Calculated properties

1. CuInTe2 in I-42d, (111) surface: r2SCAN (remark: may be polar) specific surface energy 0.4 J m-2
2. L12 YbTl3: r2SCAN ΔEf -0.3 eV/atom [experimental value: formation enthalpy -26.21 kcal/mol (AuCu3 type, 298 K, DTA)]
3. LiHf2N3 in Cmcm: HSE06 calculated minimum direct energy gap 1.54 eV
4. CaIn2P2 in P6_3/mmc, temperature: 600, bands: hse06, carriers: holes, doping: 19: AMSET without the carriers' screening of phonons (r2SCAN's bands fitted to HSE06's, with spin-orbit coupling) Seebeck coefficient calculated with AMSET at 600 K and a hole concentration of 10¹⁹ cm⁻³ 257 μV K⁻¹, p-type PF_max (AMSET, 600 K) 9.5 μW/(cm K²), AMSET best-axis power factor S²σ at optimal hole doping at 600 K 19.8 μW/(cm K²), best-to-worst-axis S²σ ratio at 600 K from AMSET, at the hole concentration that maximises the best-axis S²σ 4.5, peak p-type ZT at 600 K with an assumed lattice thermal conductivity 0.42